| crystal | symmetry | case | method | remark | result |
|---|---|---|---|---|---|
| CaZn2GaAl | Imm2, no. 44 | - | rMS-RPBEl | - | density of states within about 0.2 eV of the Fermi level 0.357 states/eV per atom |
| Ba2Sr2AsSbI2 | P2/m, no. 10 | - | HSE06 | - | formation energy -1.61 eV/atom |
| Heusler Co2MnSb | Fm-3m, no. 225 | - | SCAN+rVV10 | - | volume 13.2 Å³/atom |
| β-PbO2 | P42/mnm, no. 136 | uniaxial [100] strain of +1.5%, laterally clamped | LDA | - | energy relative to the unstrained cell 1.356 meV/atom; uniaxial stress, positive in tension 2.432 GPa |
| ordered Sn0.25Si0.75O2 | Pmmm, no. 47 | - | r2SCAN+rVV10 | - | computed band gap 4.09 eV |
| MgCa2S3 | Immm, no. 71 | - | LDA | - | computed band gap 2.26 eV |
| Cs2RbKF4 | P2/m | - | HSE06 | - | computed band gap 7.38 eV |
| ordered Mg0.5Cd0.5Se0.5Te0.5 | Cc, no. 9 | - | SevenNet-0+D3(BJ) (machine-learned potential) | - | shear modulus (Hill average) 11.52 GPa; Young's modulus (Hill average) 31.76 GPa; Poisson's ratio (Hill average) 0.379; longitudinal speed of sound in a polycrystal 3.532 km/s; transverse speed of sound in a polycrystal 1.560 km/s; elastic Debye temperature 168.5 K |
| CoCu2In2 | P3m1 | at 16 GPa | PBEsol+SOC | - | density of states within about 0.2 eV of the Fermi level 0.657 states/eV per atom; largest spin moment on one atom 0.004 μB |
| Ir2InCd | P4/mmm, no. 123 | - | MS-PBEl | - | density of states within about 0.2 eV of the Fermi level 0.276 states/eV per atom; mean Fermi velocity 8.424 10⁵ m/s |
| CaPbHf2O6 | Imm2, no. 44 | +2% biaxial strain parallel to (100) | PBEsol | without LO-TO splitting | highest zone-center phonon 771 cm-1 |
| LiBiOSe | P4/nmm, no. 129 | - | rVV10 | - | electron effective mass 0.28 m_e |
| CaGaSiN | P4/nmm | - | LDA | - | formation energy -0.70 eV/atom |
| VTi2SiC4 | P3m1, no. 156 | cell parameters taken from WTi2SiC4 | HSE06 | - | density of states within about 0.2 eV of the Fermi level 0.240 states/eV per atom |
| NbRhIr2 | P4/mmm, no. 123 | - | PET-OMAD-S (machine-learned potential) | - | volume 14.5 Å³/atom |
| ScRu2GeP | I4mm, no. 107 | cell parameters taken from LaRu2GeP | PBEsol | - | lowest optical phonon at the zone centre (negative if imaginary) 74.36 cm⁻¹ |